Computed values

At the TASK level, a neutral vacant bromine site in CaNaClBr2 [Cmcm] (30-site supercell) shows a net spin moment of the cell of 1 μB and a largest spin moment on one atom of 0.073 μB.
At the DFT-PBEsol level, neutral cadmium on the indium site (site 2 of 2) in SnIn2CdO6 [R3] (30-site supercell) shows a net spin moment of the cell of 1 μB and a largest spin moment on one atom of 0.137 μB.
According to PBEsol+U, a cobalt atom occupying a bismuth lattice site in trirutile-type Bi2MgO6 (1 of 8 replaced) (remark: doubtful: the moment doesn't fit the electron count, so bands are partly filled on this k-mesh) has a net spin moment of the cell of 2.734 μB and a largest spin moment on one atom of 1.825 μB.
According to DFT-r2SCAN, Hg substituting for In (site 1 of 2) in Y3Sc3In2N8 [Pm] (1 in 4) has a net spin moment of the cell of 0.954 μB and a largest spin moment on one atom of 0.147 μB.
According to DFT-HSE06, a cadmium atom occupying a sodium lattice site in NaRb2AsF6 [Fm-3m] (1 of 4 replaced) (remark: doubtful) has a net spin moment of the cell of 0.000 μB and a largest spin moment on one atom of 0.000 μB.
At the DFT-r2SCAN level, P substituting for Te in La2TeH4 [R-3m] (25% P) shows a net spin moment of the cell of 1 μB.
At the DFT-PBEsol level, a neutral vacant aluminum site (site 1 of 2) in AlIn2N3 [R3] (24-site supercell) shows a net spin moment of the cell of 3 μB and a largest spin moment on one atom of 0.558 μB.
At the r2SCAN+rVV10 level, a neutral vacant fluorine site in cobalt(II) fluorosulfate (CoS2O6F2) [P-3] (33-site supercell) shows a net spin moment of the cell of 10 μB and a largest spin moment on one atom of 2.704 μB.
At the DFT-PBEsol level, a chlorine atom occupying a polonium lattice site in CuFr5O2Po [P4/mmm] (1 of 4 replaced) (remark: doubtful: the moment doesn't fit the electron count, so bands are partly filled on this k-mesh) shows a net spin moment of the cell of 0.751 μB and a largest spin moment on one atom of 0.005 μB.
According to PBE0, a sodium atom occupying a barium lattice site in scheelite-type barium molybdate [I4_1/a] (1 of 4 replaced) has a net spin moment of the cell of 1 μB.
At the PBEsol+SOC level, a hafnium atom occupying a lutetium lattice site in M-type lutetium tantalate (1 of 4 replaced) shows a net spin moment of the cell of 0.940 μB, a largest spin moment on one atom of 0.489 μB and a largest orbital moment on one atom, in size of 0.035 μB.
At the DFT-r2SCAN level, I substituting for S in CuCNS [P63mc] (1 in 8) shows a net spin moment of the cell of 1 μB and a largest spin moment on one atom of 0.384 μB.
At the DFT-r2SCAN level, a neutral vacant iron site in PtFeSc2 [Fm-3m] (32-site supercell) (remark: doubtful) shows a net spin moment of the cell of 4.053 μB.
According to DFT-PBEsol, a gallium atom occupying a silicon lattice site in Ca2GeSiN4 [I-4] (1 of 4 replaced) (remark: doubtful: the moment doesn't fit the electron count, so bands are partly filled on this k-mesh) has a net spin moment of the cell of 0.851 μB and a largest spin moment on one atom of 0.096 μB.
According to r2SCAN+rVV10, a neutral vacant iodine site in MnTlAsI6 [P312] (27-site supercell) has a net spin moment of the cell of 16 μB and a largest spin moment on one atom of 4.615 μB.
At the DFT-r2SCAN level, P substituting for O (site 1 of 2) in Pb3O4 [P42/mbc] (1 in 16) shows a net spin moment of the cell of 1 μB and a largest spin moment on one atom of 0.487 μB.